{"compound": "gas-phase silylation Si(CH3)3(N(CH3)2) + Si2H6 → CH3Si(CH3)2SiH3 + SiH3N(CH3)2", "method": "ωB97M-V//ωB97X-D3(BJ)", "remark": "not checked against measurements", "H(TS) − H(separated reactants) at 298 K on the singlet (S = 0) surface [kJ mol⁻¹]": 170.6}